triclinic C<sub>8</sub>H<sub>20</sub>I<sub>4</sub>N<sub>4</sub>Zn (P-1) by r²SCAN+rVV10 => N 2p PDOS per atom integrated over occupied states 3.8, N 2p-band center vs. VBM (occupied states) -5.30 eV, H 1s PDOS per atom integrated over occupied states 0.7, H 1s-band center vs. VBM (occupied states) -5.77 eV, Zn 3d PDOS per atom integrated over occupied states 10, Zn 3d-band center vs. VBM (occupied states) -5.23 eV
tetragonal Pt<sub>9</sub>Sn<sub>2</sub>Bi (P4/mmm) by r2SCAN => Bi 6s PDOS per atom integrated over occupied states 1.8, occupied Bi 6s band centre relative to E<sub>F</sub> -11.71 eV, Bi 6p PDOS per atom integrated over occupied states 2.9, occupied Bi 6p band centre relative to E<sub>F</sub> -5.75 eV
PbTi(PO4)2 (C2/c) by r2SCAN => Pb 6s PDOS per atom integrated over occupied states 1.9, Pb 6s-band center vs. VBM (occupied states) -4.82 eV, Pb 6p PDOS per atom integrated over occupied states 0.8, Pb 6p-band center vs. VBM (occupied states) -3.13 eV, Ti 3d PDOS per atom integrated over occupied states 1.9, Ti 3d-band center vs. VBM (occupied states) -3.94 eV
monoclinic TiTa<sub>2</sub>Te<sub>4</sub> (C2/m) by r2SCAN => Te 5p PDOS per atom integrated over occupied states 4.3, occupied Te 5p band centre relative to E<sub>F</sub> -3.68 eV
YMn2CP (No. 63) by r2SCAN => Y 4d PDOS per atom integrated over occupied states 2.1, Mn 3d PDOS per atom integrated over occupied states 5.8, occupied Mn 3d band centre relative to E<sub>F</sub> -2.87 eV, C 2p PDOS per atom integrated over occupied states 3.4, occupied C 2p band centre relative to E<sub>F</sub> -3.21 eV, P 3p PDOS per atom integrated over occupied states 4.0
Sc5CuIn4 (P4/mmm) by r2SCAN => Sc 3d PDOS per atom integrated over occupied states 1.9, occupied Sc 3d band centre relative to E<sub>F</sub> -1.64 eV, Cu 3d PDOS per atom integrated over occupied states 9.7, occupied Cu 3d band centre relative to E<sub>F</sub> -3.49 eV, In 5s PDOS per atom integrated over occupied states 1.2, occupied In 5s band centre relative to E<sub>F</sub> -5.95 eV
Ti4CuZn3 (P4/mmm) by r2SCAN => Ti 3d PDOS per atom integrated over occupied states 3.1, occupied Ti 3d band centre relative to E<sub>F</sub> -1.44 eV, Cu 3d PDOS per atom integrated over occupied states 9.7, occupied Cu 3d band centre relative to E<sub>F</sub> -3.27 eV, Zn 3d PDOS per atom integrated over occupied states 9.9, occupied Zn 3d band centre relative to E<sub>F</sub> -7.20 eV
tetragonal Co<sub>3</sub>NiAl<sub>4</sub> (P4/mmm) by r2SCAN => Co 3d PDOS per atom integrated over occupied states 8.1, occupied Co 3d band centre relative to E<sub>F</sub> -2.00 eV, Ni 3d PDOS per atom integrated over occupied states 9.0, occupied Ni 3d band centre relative to E<sub>F</sub> -2.54 eV, Al 3p PDOS per atom integrated over occupied states 2.3, occupied Al 3p band centre relative to E<sub>F</sub> -4.45 eV